First-principles data

Cs2InGaBr6 (Fm-3m, No. 225) | r2SCAN+rVV10 | mean Bader basin volume (Cs): 40.5 Å³ | mean Bader basin volume (In): 15.4 Å³ | mean Bader basin volume (Ga): 19.4 Å³ | mean Bader basin volume (Br): 38.5 Å³
KFe(NO3)(PO4) (P-1, No. 2) | r2SCAN+U | mean Bader basin volume (K): 21.0 Å³ | mean Bader basin volume (Fe): 7.9 Å³ | mean Bader basin volume (P): 2.8 Å³ | mean Bader basin volume (N): 5.6 Å³ | mean Bader basin volume (O): 15.4 Å³
V2NiRu (P4/mmm, No. 123) | DFT (r2SCAN) | mean Bader basin volume (V): 9.9 Å³ | mean Bader basin volume (Ni): 13.2 Å³ | mean Bader basin volume (Ru): 17.3 Å³
Ca3YPt8 (R3m, No. 160) | DFT (r2SCAN) | mean Bader basin volume (Ca): 12.7 Å³ | mean Bader basin volume (Y): 14.9 Å³ | mean Bader basin volume (Pt): 21.4 Å³
KNiFe2Cl8 (C2/m, No. 12) | r2SCAN+U+rVV10 | mean Bader basin volume (K): 22.1 Å³ | mean Bader basin volume (Ni): 10.1 Å³ | mean Bader basin volume (Fe): 12.1 Å³ | mean Bader basin volume (Cl): 29.8 Å³
Fr2AuOH (P21/m, No. 11) | r2SCAN+rVV10 | mean Bader basin volume (Fr): 41.3 Å³ | mean Bader basin volume (Au): 43.8 Å³ | mean Bader basin volume (O): 19.4 Å³ | mean Bader basin volume (H): 3.9 Å³
Ba7Cr(BO3)6 (P-1, No. 2) | r2SCAN+U | mean Bader basin volume (Ba): 24.0 Å³ | mean Bader basin volume (Cr): 7.1 Å³ | mean Bader basin volume (B): 1.7 Å³ | mean Bader basin volume (O): 15.6 Å³
KCuMnCl6 (C2, No. 5) | r2SCAN+U+rVV10 | mean Bader basin volume (K): 21.4 Å³ | mean Bader basin volume (Cu): 10.9 Å³ | mean Bader basin volume (Mn): 9.6 Å³ | mean Bader basin volume (Cl): 30.8 Å³
Zr4PdPt (P4/mcc) | DFT (r2SCAN) | mean Bader basin volume (Zr): 18.6 Å³ | mean Bader basin volume (Pd): 22.7 Å³ | mean Bader basin volume (Pt): 24.2 Å³
La12Ni6Ga (Im-3, No. 204) | DFT (r2SCAN) | mean Bader basin volume (La): 28.5 Å³ | mean Bader basin volume (Ni): 22.6 Å³ | mean Bader basin volume (Ga): 40.9 Å³
La3Ir2Cu4 (C2/m) | DFT (r2SCAN) | mean Bader basin volume (La): 21.4 Å³ | mean Bader basin volume (Ir): 26.6 Å³ | mean Bader basin volume (Cu): 17.6 Å³
La6Ni2Au (Immm, No. 71) | DFT (r2SCAN) | mean Bader basin volume (La): 28.7 Å³ | mean Bader basin volume (Ni): 22.9 Å³ | mean Bader basin volume (Au): 38.8 Å³
AuInS2 (P21, No. 4) | r2SCAN+rVV10 | mean Bader basin volume (Au): 28.7 Å³ | mean Bader basin volume (In): 16.2 Å³ | mean Bader basin volume (S): 25.8 Å³
ScHfIrPt (F-43m, No. 216) | DFT (r2SCAN) | mean Bader basin volume (Sc): 9.7 Å³ | mean Bader basin volume (Hf): 12.8 Å³ | mean Bader basin volume (Ir): 24.3 Å³ | mean Bader basin volume (Pt): 23.4 Å³
Ni2Cu13 (P-1, No. 2) | DFT (r2SCAN) | mean Bader basin volume (Ni): 11.4 Å³ | mean Bader basin volume (Cu): 11.2 Å³
Ba2In3PaTe6 (C2/m, No. 12) | r2SCAN+rVV10 | mean Bader basin volume (Ba): 29.5 Å³ | mean Bader basin volume (In): 32.0 Å³ | mean Bader basin volume (Pa): 22.8 Å³ | mean Bader basin volume (Te): 46.6 Å³